{"formula": "Si_In + H near the interface of amorphous HfO2 on amorphous In2O3", "case": "3.1 Å from interface 1 on the amorphous In2O3 side", "xc": "r2SCAN meta-GGA", "remark": "one site in one model; the glass itself may hold the carrier; includes a wider rearrangement of the stack; the same calculation in HSE06 missed its lab check", "E_t − E_v (+4/+2), a-In2O3 [eV]": 0.60}